First-principles data

CuAsF5 (C2/c), two-dimensional crystal, N = 2 layers by HSE06+D3 (remark: not the ground state) → IP 9.5 eV